compound & space group & system & functional & result \\
\hline
tetragonal CrTaO$_{4}$ (chromium(III) tantalate) & I4$_{1}$md, no. 109 & - & DFT (PBEsol) & magnetic moment 0.50 Bohr magnetons per atom \\
tetragonal Pb$_{2}$CuCdO$_{4}$ & P4/mmm, no. 123 & external pressure of 1.5 GPa & DFT (PBE) & ΔV/V$_{0}$ -2.163 % \\